DFT results

## O-vacancy defect near the interface of an amorphous La2O3 film on amorphous SiO2, 1.2 Å into the amorphous SiO2 from interface 1, total charge 0, reaction: Si-Si + HF → Si-F + H-Si
RPBE results
remark: one path at one site in one model; may include a change elsewhere in the stack; not checked against measurements
energy of the initial state relative to the neutral site alone and HF in the gas: -0.09 eV
energy of the transition state relative to the neutral site alone and HF in the gas: 1.33 eV

## intact Hf–O bond near the interface of non-crystalline HfO2 on a monolayer of WS2, 2.2 Å into the amorphous HfO2 from interface 1, total charge 0, reaction: Hf-O + HF → Hf-F + H-O
HISS results
remark: one path at one site in one model; the start was held apart, and is no minimum; not checked against measurements
energy of the initial state relative to the neutral site alone and HF in the gas: 0.49 eV

## intact Hf–O bond near the interface of non-crystalline HfO2 on a monolayer of WSe2, 2.4 Å into the amorphous HfO2 from interface 1, total charge 0, reaction: Hf-O + HF → Hf-F + H-O
r²SCAN+rVV10 results
remark: one path at one site in one model; not checked against measurements
energy of the initial state relative to the neutral site alone and HF in the gas: -0.75 eV
energy of the transition state relative to the neutral site alone and HF in the gas: 0.31 eV
energy of the final state relative to the neutral site alone and HF in the gas: -1.10 eV

## a regular Ga-O bond near the interface of SiO2 on the polar faces of GaN, 0.0 Å into the GaN from interface 1, the Ga face, (0001), of GaN against SiO2, total charge 0, reaction: among the atoms of Ga-O + HF, a step that breaks Ga-O, Ga-F and O-H and forms Ga-F, Ga-O and O-H
HSE06 results
remark: one path at one site in one model; not checked against measurements
energy of the initial state relative to the neutral site alone and HF in the gas: -0.88 eV
energy of the final state relative to the neutral site alone and HF in the gas: -1.52 eV

## O vacancy near the SiO2/4H-SiC interface on the polar basal-plane faces, 3.5 Å into the amorphous SiO2 from interface 1, the Si face, (0001), of 4H-SiC against SiO2, total charge 0, reaction: Si-Si + HF → Si-F + H-Si
r²SCAN+rVV10 results
remark: one path at one site in one model; only one step of a longer route, starting from an intermediate; not checked against measurements
energy of the initial state relative to the neutral site alone and HF in the gas: -0.04 eV
energy of the transition state relative to the neutral site alone and HF in the gas: 0.67 eV
energy of the final state relative to the neutral site alone and HF in the gas: -2.56 eV